Simulation summary

SrScPt2Zn2 (P-3m1)
functional: DFT-r2SCAN
elastic constant (C11): 132 GPa
elastic constant (C12): 99.4 GPa
elastic constant (C13): 47.0 GPa
elastic constant (C33): 92.6 GPa
elastic constant (C44): 23.0 GPa
elastic constant (C14): 1.9 GPa

La₂GaSbO₇ (Imma)
functional: DFT-r2SCAN
elastic constant (C44): 76.9 GPa
elastic constant (C55): 88.5 GPa
elastic constant (C66): 73.4 GPa

CaMnOSe (Cmc2₁)
functional: DFT-r2SCAN
elastic constant (C44): 23.7 GPa
elastic constant (C55): 25.3 GPa
elastic constant (C66): 39.4 GPa

Zr₂Pd₃Au₃ (R32)
functional: DFT-r2SCAN
elastic constant (C11): 215 GPa
elastic constant (C12): 130 GPa
elastic constant (C13): 165 GPa
elastic constant (C33): 178 GPa
elastic constant (C44): 73.0 GPa
elastic constant (C14): 48.0 GPa

YSc₃S₆ (P2₁/m)
functional: DFT-r2SCAN
elastic constant (C11): 120 GPa
elastic constant (C12): 39.5 GPa
elastic constant (C13): 63.1 GPa
elastic constant (C22): 155 GPa
elastic constant (C23): 56.9 GPa
elastic constant (C33): 156 GPa

PdCu₃Al₂ (Fddd)
functional: DFT-r2SCAN
elastic constant (C44): 84.4 GPa
elastic constant (C55): 2.9 GPa
elastic constant (C66): 86.0 GPa

Sc₅Pt₆Sn (Immm)
functional: DFT-r2SCAN
elastic constant (C44): 47.0 GPa
elastic constant (C55): 21.7 GPa
elastic constant (C66): 37.5 GPa

La₂GeS₅ (P2₁/c)
functional: DFT-r2SCAN
elastic constant (C11): 91.8 GPa
elastic constant (C12): 49.8 GPa
elastic constant (C13): 36.0 GPa
elastic constant (C22): 109 GPa
elastic constant (C23): 35.2 GPa
elastic constant (C33): 95.3 GPa

RbTe₂O₆ (Fd-3m)
functional: DFT-r2SCAN
elastic constant (C11): 204 GPa
elastic constant (C12): 72.1 GPa
elastic constant (C44): 55.6 GPa

NaCl-type ErP
functional: DFT-r2SCAN
elastic constant (C11): 224 GPa
elastic constant (C12): 30.1 GPa
elastic constant (C44): 55.1 GPa

Ba₂MnTeSe₂ (Pnma)
functional: r²SCAN+rVV10
elastic constant (C44): 21.4 GPa
elastic constant (C55): 23.4 GPa
elastic constant (C66): 25.5 GPa

ordered In₀.₅Al₀.₅N (I-42d)
functional: DFT-r2SCAN
elastic constant (C11): 247 GPa
elastic constant (C12): 138 GPa
elastic constant (C13): 141 GPa
elastic constant (C33): 228 GPa
elastic constant (C44): 133 GPa
elastic constant (C66): 125 GPa

Th₂Tl (I4/mcm)
functional: DFT-r2SCAN
elastic constant (C11): 108 GPa
elastic constant (C12): 57.9 GPa
elastic constant (C13): 53.3 GPa
elastic constant (C33): 93.3 GPa
elastic constant (C44): 36.3 GPa
elastic constant (C66): 23.0 GPa

Pt2InSn (P-6m2)
functional: DFT-r2SCAN
elastic constant (C11): 169 GPa
elastic constant (C12): 134 GPa
elastic constant (C13): 91.3 GPa
elastic constant (C33): 293 GPa
elastic constant (C44): 64.5 GPa

BiCrWO6 (P42nm)
functional: r²SCAN+U
elastic constant (C11): 233 GPa
elastic constant (C12): 167 GPa
elastic constant (C13): 118 GPa
elastic constant (C33): 377 GPa
elastic constant (C44): 57.0 GPa
elastic constant (C66): 173 GPa

La₂Pt₆Ge (C2/m)
functional: DFT-r2SCAN
elastic constant (C11): 239 GPa
elastic constant (C12): 120 GPa
elastic constant (C13): 119 GPa
elastic constant (C22): 254 GPa
elastic constant (C23): 116 GPa
elastic constant (C33): 223 GPa